First-principles data

| Crystal | Functional | Remark | Transition-state energy relative to the adsorbed reactant [eV] |
|---|---|---|---|
| cyclo[CCHCHCHCH](ads) → CHCHCHCHC(ads) on Co(0001) | r2SCAN+rVV10//rev-vdW-DF2 | the same calculation in rev-vdW-DF2 missed its lab check | 0.42 |